DFT results

O vacancy near the amorphous-Al2O3/bixbyite-In2O3(001) interface, 0.1 Å from interface 1 on the amorphous Al2O3 side
functional: HISS
remark: one site in one model; a metastable level in HSE06; includes a wider rearrangement of the stack; the same calculation in HSE06 missed its lab check
ε(+1/0) relative to the valence band maximum of bixbyite In2O3: 2.99 eV